DFT results

[DFT (PBE)] orthorhombic IrSi(100) surface, 16.7 Å thin film: surface formation energy = 2.49 J m⁻²
[DFT (PBEsol)] Sc2O3(0001) surface (R-3c), 7.1 Å thin film: surface formation energy = 1.24 J m⁻²
[DFT (LDA)] TiGeO4(001) surface (I41/a), 10.2 Å thin film (remark: doubtful: it includes the strain energy of another functional's geometry): surface formation energy = 0.94 J m⁻²
[PET-MAD-S 1.6 (machine-learned potential)] rock-salt SnTe (Fm-3m), (110) surface, 6.8 Å film: surface formation energy = 0.49 J m⁻²
[DFT (LDA)] CoAl2(001) surface (P2/m), 12.7 Å thin film (remark: doubtful: it includes the strain energy of another functional's geometry): surface formation energy = 2.01 J m⁻²
[PET-OMat-S (machine-learned potential)] layered hexagonal AlN(0001) surface, 10.5 Å thin film: surface formation energy = 0.75 J m⁻²
[DFT (PBEsol)] CaMnSi(100) surface (P4/nmm), 9.7 Å thin film: surface formation energy = 1.40 J m⁻²
[DFT (PBEsol)] RuAl2 (I4/mmm), (100) surface, 9.4 Å film: surface formation energy = 2.73 J m⁻²
[PET-MAD-S 1.6 (machine-learned potential)] W2MoSi6(110) surface (Fmmm), 3.9 Å thin film: surface formation energy = 2.57 J m⁻²
[DFT (PBEsol)] B2 AgCd(110) surface, 11.7 Å thin film: surface formation energy = 0.90 J m⁻²
[PET-OMat-S (machine-learned potential)] Ti2BC(100) surface (P21/m), 8.7 Å thin film: surface formation energy = 1.59 J m⁻²
[PET-OMAD-S (machine-learned potential)] Ag2PdSn(100) surface (Pmmn), 9.4 Å thin film: surface formation energy = 0.90 J m⁻²
[EAM (force field)] NiCu5(010) surface (Cmmm), 10.6 Å thin film: surface formation energy = 1.50 J m⁻²
[spline MEAM (force field)] W (Im-3m), (110) surface, 6.8 Å film: surface formation energy = 2.93 J m⁻²; vs measured: W (Im-3m): mean surface energy = 2.9 J/m² (crystal-vapor)
[PET-OMAD-S (machine-learned potential)] ordered Ge0.5Si0.5O2(010) surface (Cmmm), 6.1 Å thin film: surface formation energy = 0.89 J m⁻²
[PBE+D3(BJ)] CuInSe2(11-20) surface (P3m1), 6.1 Å thin film (remark: doubtful: it includes the strain energy of another functional's geometry): surface formation energy = 0.48 J m⁻²
[DFT (PBEsol)] cubic AlAs(110) surface, 12.2 Å thin film (remark: doubtful: it includes the strain energy of another functional's geometry): surface formation energy = 0.80 J m⁻²
[PET-OMAD-S (machine-learned potential)] orthorhombic PtSi(010) surface, 5.4 Å thin film: surface formation energy = 1.68 J m⁻²
[RPBE] scheelite-type PbWO4 (I41/a), (001) surface, 11.6 Å film (remark: doubtful: it includes the strain energy of another functional's geometry): surface formation energy = 0.04 J m⁻²
[BLYP] AlGaMgO4(11-20) surface (R3m), 6.3 Å thin film (remark: doubtful: it includes the strain energy of another functional's geometry): surface formation energy = 0.65 J m⁻²
[DFT (LDA)] WMo2C3 (P-6m2), (11-20) surface, 5.8 Å film: surface formation energy = 4.08 J m⁻²
[DFT (LDA)] CaCN2(11-20) surface (R-3m), 3.7 Å thin film (remark: doubtful: it includes the strain energy of another functional's geometry): surface formation energy = 0.70 J m⁻²
[DFT (PBEsol)] Li2Sn5(100) surface (P4/mbm), 5.1 Å thin film: surface formation energy = 0.51 J m⁻²
[DFT (r2SCAN)] WMo (P21/m), (001) surface, 15.4 Å film (remark: doubtful: it includes the strain energy of another functional's geometry): surface formation energy = 3.62 J m⁻²
[DFT (PBE)] PtNiGe2(010) surface (Pmc21), 18.2 Å thin film: surface formation energy = 1.57 J m⁻²
[MEAM (force field)] NiFe(010) surface (Cmmm), 5.4 Å thin film: surface formation energy = 2.11 J m⁻²
[DFT (PBEsol)] Ga3AlAs4 (P3m1), (11-20) surface, 10.1 Å film (remark: doubtful: it includes the strain energy of another functional's geometry): surface formation energy = 0.66 J m⁻²
[PBEsol+D3] ordered Ga0.5Al0.5N(11-20) surface (P3m1), 9.4 Å thin film (remark: doubtful: it includes the strain energy of another functional's geometry): surface formation energy = 2.52 J m⁻²
[DFT (r2SCAN)] periclase (MgO), (110) surface plane, 8.8 Å thin film: surface formation energy = 2.51 J m⁻²; vs measured: MgO (Fm-3m): mean surface energy = 1.04 J/m² (total surface energy, extrapolated to 0 K, heat of solution)
[LAK] CaMgF4 (Cmmm), (010) surface, 3.6 Å film (remark: doubtful: it includes the strain energy of another functional's geometry): surface formation energy = 0.86 J m⁻²
[Stillinger-Weber (force field)] Cd2HgS2Se(11-20) surface (P3m1), 8.5 Å thin film: surface formation energy = 0.78 J m⁻²
[DFT (PBEsol)] PdNiSi2(010) surface (Pmn21), 5.4 Å thin film: surface formation energy = 1.95 J m⁻²